Calculations on H⁺ fragment ion production via e⁻ + CH2(SiCl3)2 → SiCl3CHSiCl3 + H⁺ + 2e⁻ in the gas phase (parent molecule: bis(trichlorosilyl)methane) with CCSD(T)//ωB97X-D3(BJ) (remark: not checked against measurements) yield a 0 K thermochemical threshold energy of 17.87 eV.
With r2SCAN-D4//ωB97X-D3(BJ), we obtain for the gas-phase ion-pair formation e⁻ + SnH(NMe2) → Sn(NMe2)⁺ + H⁻ + e⁻ (remark: not checked against measurements) a 0 K thermochemical threshold energy of 8.38 eV.
Calculations on the gas-phase ion-pair formation e⁻ + Ta(NtBu)(NEtMe)2 → Ta(NEtMe)2⁺ (rearranged) + NtBu⁻ + e⁻ with B2GP-PLYP-D3(BJ)//ωB97X-D3(BJ) (remark: not checked against measurements; a ground state's spin is unsure) yield a 0 K thermochemical threshold energy of 11.37 eV.
With PBE0-D3(BJ)//ωB97X-D3(BJ), we obtain for the gas-phase ion-pair formation e⁻ + PtHMe3 → PtHMe2⁺ + CH3⁻ + e⁻ (remark: not checked against measurements) a 0 K thermochemical threshold energy of 8.73 eV.